Simulation summary

We ran r2SCAN on L12 Cu₃Zn and found that its average volume of copper atoms by Bader partitioning is 12.0 Å3 and its average volume of zinc atoms by Bader partitioning is 11.7 Å3.

When hexagonal potassium chromite (space group P6₃/mmc) is calculated with r2SCAN+U, the average Bader charge of K is 0.81 e, the average Bader charge of Cr is 1.82 e and the average Bader charge of O is -1.32 e.

We ran r2SCAN on Rb2PbP4O12 (space group I-4) and found that its minimum phosphorus–oxygen bond distance d_min is 1.48 Å, its minimum lead–oxygen bond distance d_min is 2.58 Å and its minimum rubidium–oxygen bond distance d_min is 2.87 Å.

When SrIr2GeSi (space group P4/nmm) is calculated with r2SCAN, the electric field gradient (EFG) Vzz at strontium nuclei is 3.15 ×10²¹ V/m², the Sr-site field-gradient asymmetry parameter is 0.00, the absolute value of eQV_zz/h at the strontium nucleus is 23.2 MHz, the position of the highest-frequency peak in the strontium NQR spectrum is 3.87 MHz, the electric field gradient (EFG) Vzz at germanium nuclei is -6.52 ×10²¹ V/m² and the Ge-site field-gradient asymmetry parameter is 0.00.

When orthorhombic KPaWO₆ (space group Imma) is calculated with r2SCAN, the calculated band gap is 2.5 eV.

When orthorhombic Ta₆Nb₅W (space group Immm) is calculated with r2SCAN, the C44 is 49.7 GPa, the C55 is 64.1 GPa and the C66 is 48.1 GPa.

When Fr2Na3Br5 (space group C2/m) is calculated with r2SCAN+rVV10, the average electron effective mass is 0.34 m_0.

When monoclinic TbBiBr₆ (space group C2) is calculated with r2SCAN+rVV10 (remark: 4f levels left out), the energy above the ground-state hull is 7 meV/atom, the volumetric mass density is 5.03 g/cm3 and the spin-orbit-corrected formation energy per atom is -1.428 eV/atom.

When triclinic C₈H₈O₄F₂ (space group P1̄) is calculated with r2SCAN+rVV10, the minimum carbon–hydrogen bond distance d_min is 1.08 Å, the minimum carbon–oxygen bond distance d_min is 1.21 Å, the nearest-neighbour C–C distance is 1.34 Å and the minimum carbon–fluorine bond distance d_min is 1.34 Å.

We ran HSE06 on CuMn2(AsO4)2 (space group P-1) and found that its calculated band gap is 2.7 eV.

We ran r2SCAN on NaAgCu2Se2 (space group P-3m1) and found that its formation enthalpy is -0.4 eV/atom.

When monoclinic Tl(HF)₂(AsF₆)F₂ (space group P2₁/c) is calculated with r2SCAN+rVV10, the C46 is 4.2 GPa.

When rhombohedral NaCrSe₂ (space group R3̄m) is calculated with r2SCAN, the average Bader charge of Na is 0.85 e, the average Bader charge of Cr is 1.29 e and the average Bader charge of Se is -1.07 e.

We ran r2SCAN on orthorhombic Sr₂Pd₉Al₁₆ (space group Immm) and found that its average Bader charge of Sr is 1.35 e, its average Bader charge of Pd is -2.92 e and its average Bader charge of Al is 1.48 e.

When IrTe6Br3 (space group R-3c) is calculated with r2SCAN+rVV10, the 4p orbital population per Br atom (occupied states) is 5.4 and the occupied Br 4p band center relative to the valence band maximum is -2.13 eV.

We ran r2SCAN on orthorhombic Ho₂Cu₂O₅ (space group Pna2₁) and found that its shear modulus G is 55.1 GPa, its elastic modulus (E) is 146 GPa, its lateral contraction ratio ν is 0.32, its volumetric mass density is 7.69 g/cm3, its modulus of hydrostatic compression is 135 GPa and its universal anisotropy index (5G_V/GR + KV/KR − 6) is 0.38.